When the band of the Si-N stretch of NH2 bonded to Si (mixed with the bend of CH bonded to two C and Hf; motion of the slab's own bonds; one mode per cell) at the reacting site after the step N-H* + Hf(MeCp)2Me(OMe) → N-Hf(MeCp)2(OMe)* + CH4 on (0001) surface of β-Si3N4 bearing 6.0 NH2 and 6.0 NH per square nanometer (cell area 1.5 nm²) is calculated with GGA-PBEsol (remark: not checked against measurements; the product may have lower forms; rough, from few k-points), the IR intensity per cell summed over both in-plane directions is 81 km/mol.
When the band of the bend of SiH bonded to three Si (4 modes per cell) at the reacting site after the step SiH2Cl2(g) → SiH2Cl* + Cl* (at two bonded surface atoms (bare Si and bare Si)) on otherwise H-saturated Si(110) surface (cell area 1.3 nm²) is calculated with r²SCAN+rVV10 (remark: not checked against measurements; this method's intensities are noisy on Si and Ge, and weak ones by twofold or more; the product may have lower forms), the out-of-plane IR intensity per cell is 2.5 km/mol.
When the band of the torsion of OH bonded to Hf (mixed with the motion of the slab's own bonds; one mode per cell) at the reacting site before the step O-H* + Hf(OMe)4 → O-Hf(OMe)3* + MeOH on hydroxyl-terminated monoclinic HfO2(-111) with 2.3 terminal and 2.3 bridged OH per nm² (cell area 1.3 nm²) is calculated with rev-vdW-DF2 (remark: not checked against measurements; less sure, as it couples to atoms that were held), the out-of-plane IR intensity per cell is 17 km/mol.
We ran rev-vdW-DF2 on the band of the rock of SiH2 bonded to C and Ge (mixed with the rock of CH3 bonded to Si; one mode per cell) at the reacting site after the step SiH3CH3(g) → SiH2CH3* + H* (at two bonded surface atoms (bare Ge and bare Ge)) on otherwise H-covered Ge(110) (1.4 nm² cell) (remark: not checked against measurements; the product may have lower forms) and found that its out-of-plane IR intensity per cell is 0.2 km/mol.
When the band of the rock of NH2 bonded to Si (mixed with the motion of the slab's own bonds; 3 modes per cell) at the reacting site before the step N-H* + Hf(NEtMe)4 → N-Hf(NEtMe)3* + HNEtMe on α-cristobalite SiO2(101) with 4.9 NH2 per nm² (1.6 nm² cell) is calculated with rev-vdW-DF2 (remark: not checked against measurements; one of several forms of this termination), the out-of-plane IR intensity per cell is 3.5 km/mol.
We ran r²SCAN+rVV10 on the band of the bend of SiH bonded to two Ge and Si (2 modes per cell) at the reacting site after the step SiH4(g) → SiH3* + H* (at the two atoms of one dimer (bare Si and bare Si)) on clean Si0.5Ge0.5(001)-2×1 (cell area 2.5 nm²) (remark: not checked against measurements; this method's intensities are noisy on Si and Ge, and weak ones by twofold or more; the product may have lower forms) and found that its out-of-plane IR intensity per cell is 0.5 km/mol.
When the band of the antisymmetric C-H stretch of CH3 bonded to Si (6 modes per cell) at the reacting site after the step N-H* + SiMe3(NMe2) → N-SiMe3* + HNMe2 on AlN(10-10), with one NH2 on each top Al and one H on each top N (0.9 nm² cell) is calculated with rev-vdW-DF2 (remark: not checked against measurements; the product may have lower forms), the out-of-plane IR intensity per cell is 20 km/mol.
We ran GGA-PBEsol on the band of the rock of CH3 bonded to N (the 3rd highest in wavenumber of 3 such; 2 modes per cell) at the reacting site after the step SiMe3(NMe2) → SiMe3* + NMe2* on bare (0001) surface of α-Al2O3 (cell area 1.4 nm²) (remark: not checked against measurements; the product may have lower forms; rough, from few k-points) and found that its IR intensity per cell summed over both in-plane directions is 1.4 km/mol.
When the band of the torsion of OH bonded to Ga (the 2nd highest in wavenumber of 4 such; 2 modes per cell) on GaN(0001) slab with its topmost Ga atoms present as 75% Ga–OH and 25% Ga–H2O (cell area 1.0 nm²) is calculated with GGA-PBEsol (remark: not checked against measurements; the slab has an unscreened polarization field; rough, from few k-points), the IR intensity per cell summed over both in-plane directions is 250 km/mol.
We ran GGA-PBEsol on the band of the symmetric W-O stretch of O bonded to three W (8 modes per cell) on W(110), with half a layer of O in threefold hollows (2×1) (cell area 1.1 nm²) (remark: not checked against measurements) and found that its out-of-plane IR intensity per cell is 33 km/mol.
We ran GGA-PBEsol on the band of the O-H stretch of hydrogen-bonded OH bonded to three Mg (2 modes per cell) at the reacting site after the step O-H* + MoO2Cl2 → O-MoO2Cl* + HCl on hydroxylated MgO(111), with 13.1 bridging OH per nm² (0.9 nm² cell) (remark: not checked against measurements; the product may have lower forms) and found that its out-of-plane IR intensity per cell is 42 km/mol.